Computed values

| formula | system | functional | result |
|---|---|---|---|
| isolated neutral Nb–Pt diatomic system | lowest state identified, spin-unrestricted SCF | scalar-relativistic r2SCAN | ⟨S²⟩(R = 0.35 Å) 0.75; ⟨S²⟩(R = 0.4 Å) 0.75; ⟨S²⟩(R = 0.45 Å) 3.76; ⟨S²⟩(R = 0.5 Å) 8.75; ⟨S²⟩(R = 0.6 Å) 8.75; ⟨S²⟩(R = 0.7 Å) 3.88 |
| isolated neutral Ti–Ni diatomic system | lowest state identified, spin-unrestricted SCF | scalar-relativistic r2SCAN | ⟨S²⟩(R = 0.2 Å) 6.02; ⟨S²⟩(R = 0.25 Å) 0.63; ⟨S²⟩(R = 0.3 Å) 0.69; ⟨S²⟩(R = 0.35 Å) 0.54; ⟨S²⟩(R = 0.4 Å) 0.00; ⟨S²⟩(R = 0.45 Å) 2.02 |
| system of two uncharged Al atoms in free space | lowest state identified, spin-unrestricted SCF | scalar-relativistic r2SCAN | ⟨S²⟩(R = 0.8 Å) 2.02; ⟨S²⟩(R = 0.9 Å) 2.02; ⟨S²⟩(R = 1 Å) 2.02; ⟨S²⟩(R = 1.1 Å) 2.02; ⟨S²⟩(R = 1.2 Å) 2.02; ⟨S²⟩(R = 1.3 Å) 2.02 |
| isolated neutral Ti–Hf diatomic system | lowest state identified, spin-unrestricted SCF | scalar-relativistic r2SCAN | ⟨S²⟩(R = 0.7 Å) 0.00; ⟨S²⟩(R = 0.8 Å) 2.01; ⟨S²⟩(R = 0.9 Å) 2.01; ⟨S²⟩(R = 1 Å) 2.01; ⟨S²⟩(R = 1.1 Å) 2.00; ⟨S²⟩(R = 1.2 Å) 2.01 |
| isolated neutral Ne–Re diatomic system | lowest state identified, spin-unrestricted SCF | scalar-relativistic r2SCAN | ⟨S²⟩(R = 1.2 Å) 3.78; ⟨S²⟩(R = 1.3 Å) 3.78; ⟨S²⟩(R = 1.4 Å) 3.78; ⟨S²⟩(R = 1.5 Å) 3.77; ⟨S²⟩(R = 1.6 Å) 3.78; ⟨S²⟩(R = 1.8 Å) 8.79 |
| isolated neutral Sn–Hg diatomic system | lowest state identified, spin-unrestricted SCF | scalar-relativistic r2SCAN | ⟨S²⟩(R = 1.5 Å) 2.01; ⟨S²⟩(R = 1.6 Å) 2.01; ⟨S²⟩(R = 1.8 Å) 2.01; ⟨S²⟩(R = 2 Å) 2.01; ⟨S²⟩(R = 2.2 Å) 2.01; ⟨S²⟩(R = 2.4 Å) 2.01 |
| an isolated pair of neutral He and Na atoms | lowest electronic state found, spin-unrestricted | scalar-relativistic r2SCAN | ⟨S²⟩(R = 0.25 Å) 0.75; ⟨S²⟩(R = 0.3 Å) 0.76; ⟨S²⟩(R = 0.35 Å) 0.76; ⟨S²⟩(R = 0.4 Å) 0.76; ⟨S²⟩(R = 0.45 Å) 0.76; ⟨S²⟩(R = 0.5 Å) 0.76 |
| isolated neutral Cl–Pt diatomic system | lowest state identified, spin-unrestricted SCF | scalar-relativistic r2SCAN | ⟨S²⟩(R = 0.3 Å) 0.76; ⟨S²⟩(R = 0.35 Å) 0.76; ⟨S²⟩(R = 0.4 Å) 0.75; ⟨S²⟩(R = 0.45 Å) 0.75; ⟨S²⟩(R = 0.5 Å) 0.75; ⟨S²⟩(R = 0.6 Å) 0.75 |
| isolated neutral F–Kr diatomic system | lowest state identified, spin-unrestricted SCF | scalar-relativistic r2SCAN | ⟨S²⟩(R = 1 Å) 0.75; ⟨S²⟩(R = 1.1 Å) 0.75; ⟨S²⟩(R = 1.2 Å) 0.75; ⟨S²⟩(R = 1.3 Å) 0.75; ⟨S²⟩(R = 1.4 Å) 0.75; ⟨S²⟩(R = 1.5 Å) 0.75 |
| isolated neutral C–In diatomic system | lowest state identified, spin-unrestricted SCF | scalar-relativistic r2SCAN | ⟨S²⟩(R = 1 Å) 0.75; ⟨S²⟩(R = 1.1 Å) 0.75; ⟨S²⟩(R = 1.2 Å) 0.76; ⟨S²⟩(R = 1.3 Å) 0.76; ⟨S²⟩(R = 1.4 Å) 0.76; ⟨S²⟩(R = 1.5 Å) 0.77 |
| isolated neutral H–Rb diatomic system | lowest state identified, spin-unrestricted SCF | scalar-relativistic r2SCAN | ⟨S²⟩(R = 0.25 Å) 0.00; ⟨S²⟩(R = 0.3 Å) 0.00; ⟨S²⟩(R = 0.35 Å) 0.00; ⟨S²⟩(R = 0.4 Å) 0.00; ⟨S²⟩(R = 0.45 Å) 0.00; ⟨S²⟩(R = 0.5 Å) 0.00 |
| isolated neutral N–Na diatomic system | lowest state identified, spin-unrestricted SCF | scalar-relativistic r2SCAN | ⟨S²⟩(R = 0.7 Å) 0.00; ⟨S²⟩(R = 0.8 Å) 0.00; ⟨S²⟩(R = 0.9 Å) 0.00; ⟨S²⟩(R = 1 Å) 0.00; ⟨S²⟩(R = 1.1 Å) 0.00; ⟨S²⟩(R = 1.2 Å) 0.00 |